Computed values

When Al migration along the hcp Ru (10-11)[1-210] symmetric tilt GB is calculated with RPBE (remark: the same calculation in r2SCAN missed its lab check), the substitutional Al energy relative to the most stable Al site there is 0.00 eV and the excess energy of the Al_Ru–V_Ru defect complex over the most favorable Al state there is 1.84 eV.